First-principles data

* IGZO (P2/m, No. 10), Zn-Si pair (Zn_Ga–Si_Ga), Ga and Zn ordered in rows, charge +1, spin 1/2, about C1 symmetry, nucleus: O with 1 Zn at 1.97 Å and 3 In at 2.16 to 2.18 Å, 2.88 Å from the atom with the most spin: HSE06 principal component of A(¹⁷O) with the smallest absolute value 2.54 MHz, oxygen-17 hyperfine interaction tensor eigenvalue with the middle absolute value 2.67 MHz, principal component of A(¹⁷O) with the largest absolute value -17.9 MHz, core-polarization contribution to the ¹⁷O isotropic hyperfine coupling constant 5.72 MHz
* α-quartz silica (P3221, No. 154), Sc dopant on a Si site, charge 0, spin 1/2, about C1 symmetry, nucleus: O with 1 Si at 1.59 Å and 1 Sc at 1.91 Å, 2.94 Å from the atom with the most spin: HSE06 (remark: HSE06, which gave the structure, may spread the hole too far) principal component of A(¹⁷O) with the smallest absolute value 1.67 MHz, oxygen-17 hyperfine interaction tensor eigenvalue with the middle absolute value 2.13 MHz, principal component of A(¹⁷O) with the largest absolute value -35.1 MHz, core-polarization contribution to the ¹⁷O isotropic hyperfine coupling constant 10.4 MHz
* corundum (aluminum oxide), O-H pair (O_i–H_i), charge 0, spin 1/2, about C1 symmetry, nucleus: O with 1 H at 1.00 Å and 2 Al at 1.82 to 1.95 Å, part of the defect, 1.86 Å from the atom with the most spin: HSE06 (remark: this charge is never the stable one) principal component of A(¹⁷O) with the smallest absolute value -25.5 MHz, oxygen-17 hyperfine interaction tensor eigenvalue with the middle absolute value -25.8 MHz, principal component of A(¹⁷O) with the largest absolute value -223 MHz, core-polarization contribution to the ¹⁷O isotropic hyperfine coupling constant 54.8 MHz
* c-indium(III) oxide, Sc dopant on an In site, charge +1, spin 1/2, on the In site with 6 O at a mean 2.19 Å, about C1 symmetry, nucleus: O with 1 Sc at 2.19 Å and 3 In at 2.21 to 2.52 Å, with the most spin: HSE06 principal component of A(¹⁷O) with the smallest absolute value 69.1 MHz, oxygen-17 hyperfine interaction tensor eigenvalue with the middle absolute value 70.2 MHz, principal component of A(¹⁷O) with the largest absolute value -262 MHz, core-polarization contribution to the ¹⁷O isotropic hyperfine coupling constant 96.0 MHz
* monoclinic HfO2 (P21/c), Co on Hf's site, charge -1, spin 2, about C1 symmetry, nucleus: O with 1 Co at 1.93 Å and 2 Hf at 2.07 to 2.12 Å, 1.93 Å from the atom with the most spin: HSE06 principal component of A(¹⁷O) with the smallest absolute value -10.5 MHz, oxygen-17 hyperfine interaction tensor eigenvalue with the middle absolute value -19.5 MHz, principal component of A(¹⁷O) with the largest absolute value -25.4 MHz, core-polarization contribution to the ¹⁷O isotropic hyperfine coupling constant 6.20 MHz
* cassiterite (tin dioxide), Fe dopant on a Sn site, charge +1, spin 3/2, about D2h symmetry, nucleus: O with 1 Fe at 1.90 Å and 2 Sn at 2.12 to 2.15 Å, 1.9 Å from the atom with the most spin, mean of 4 alike: HSE06 (remark: the ground state is unsure) principal component of A(¹⁷O) with the smallest absolute value 7.01 MHz, oxygen-17 hyperfine interaction tensor eigenvalue with the middle absolute value -7.79 MHz, principal component of A(¹⁷O) with the largest absolute value -16.3 MHz, core-polarization contribution to the ¹⁷O isotropic hyperfine coupling constant -0.81 MHz
* hafnium silicate (I41/amd, No. 141), N dopant on an O site, charge +3, spin 1, about C1 symmetry, nucleus: O with 1 Si at 1.63 Å and 2 Hf at 2.15 to 2.22 Å, 2.92 Å from the atom with the most spin: HSE06 (remark: this charge is never the stable one; a lower, rearranged state exists) principal component of A(¹⁷O) with the smallest absolute value -0.61 MHz, oxygen-17 hyperfine interaction tensor eigenvalue with the middle absolute value -0.71 MHz, principal component of A(¹⁷O) with the largest absolute value -5.11 MHz, core-polarization contribution to the ¹⁷O isotropic hyperfine coupling constant 0.97 MHz
* zinc oxide, Pt dopant on a Zn site, charge +1, spin 1/2, about Cs symmetry, nucleus: O with 3 Zn at 1.96 to 1.98 Å and 1 Pt at 2.21 Å, 2.21 Å from the atom with the most spin: HSE06 principal component of A(¹⁷O) with the smallest absolute value -71.6 MHz, oxygen-17 hyperfine interaction tensor eigenvalue with the middle absolute value -71.7 MHz, principal component of A(¹⁷O) with the largest absolute value -188 MHz, core-polarization contribution to the ¹⁷O isotropic hyperfine coupling constant 32.5 MHz
* rutile TiO2 (P42/mnm), Ga on Ti's site, charge +1, spin 1, about Cs symmetry, nucleus: O with 3 Ti at 1.92 to 2.02 Å, 2.75 Å from the atom with the most spin, mean of 4 alike: HSE06 principal component of A(¹⁷O) with the smallest absolute value 0.17 MHz, oxygen-17 hyperfine interaction tensor eigenvalue with the middle absolute value 0.22 MHz, principal component of A(¹⁷O) with the largest absolute value -5.43 MHz, core-polarization contribution to the ¹⁷O isotropic hyperfine coupling constant 1.47 MHz
* HZO (Pc, No. 7), Ga dopant on a Hf site, polar orthorhombic phase, Hf and Zr in alternate (001) planes, charge +1, spin 1, about C1 symmetry, nucleus: O with 1 Ga at 2.01 Å, 1 Zr at 2.35 Å and 1 Hf at 2.47 Å, with the most spin: HSE06 (remark: a lower, rearranged state exists) principal component of A(¹⁷O) with the smallest absolute value 36.0 MHz, oxygen-17 hyperfine interaction tensor eigenvalue with the middle absolute value 39.1 MHz, principal component of A(¹⁷O) with the largest absolute value -156 MHz, core-polarization contribution to the ¹⁷O isotropic hyperfine coupling constant 57.0 MHz
* Si2N2O (Cmc21), Al on Si's site next to a vacancy of O, charge 0, spin 1/2, about C1 symmetry, nucleus: O with 2 Si at 1.62 to 1.63 Å, 3.72 Å from the atom with the most spin, mean of 2 alike: HSE06 (remark: this charge is never the stable one) principal component of A(¹⁷O) with the smallest absolute value -3.52 MHz, oxygen-17 hyperfine interaction tensor eigenvalue with the middle absolute value -3.61 MHz, principal component of A(¹⁷O) with the largest absolute value -4.98 MHz, core-polarization contribution to the ¹⁷O isotropic hyperfine coupling constant 0.26 MHz
* magnesium oxide, N dopant on an O site, charge 0, spin 1/2, about D3d symmetry, nucleus: O with 6 Mg at 2.08 to 2.11 Å, 3.01 Å from the atom with the most spin, mean of 6 alike: HSE06 principal component of A(¹⁷O) with the smallest absolute value 1.40 MHz, oxygen-17 hyperfine interaction tensor eigenvalue with the middle absolute value 1.74 MHz, principal component of A(¹⁷O) with the largest absolute value 1.81 MHz, core-polarization contribution to the ¹⁷O isotropic hyperfine coupling constant -0.16 MHz
* hexagonal lanthana (P-3m1, No. 164), H at an interstitial site, charge 0, spin 1/2, about D3d symmetry, nucleus: O with 6 La at 2.72 to 2.74 Å and 1 H at 3.05 Å, 3.05 Å from the atom with the most spin, mean of 2 alike: HSE06 (remark: this charge is never the stable one) principal component of A(¹⁷O) with the smallest absolute value 0.19 MHz, oxygen-17 hyperfine interaction tensor eigenvalue with the middle absolute value 0.19 MHz, principal component of A(¹⁷O) with the largest absolute value -4.78 MHz, core-polarization contribution to the ¹⁷O isotropic hyperfine coupling constant 1.25 MHz
* m-zirconium dioxide, N at an interstitial site, charge +2, spin 1/2, about C1 symmetry, nucleus: O with 3 Zr at 2.04 to 2.15 Å, 2.56 Å from the atom with the most spin: HSE06 principal component of A(¹⁷O) with the smallest absolute value -1.86 MHz, oxygen-17 hyperfine interaction tensor eigenvalue with the middle absolute value -2.06 MHz, principal component of A(¹⁷O) with the largest absolute value -7.28 MHz, core-polarization contribution to the ¹⁷O isotropic hyperfine coupling constant 1.14 MHz